r²SCAN run on Y5ScN6 (C2/m), calculated at 300 K finished: κL along a = 7.9 W/m-K, κ_lat (b axis) = 7.6 W/m-K, c-axis phonon thermal conductivity kph = 7.6 W/m-K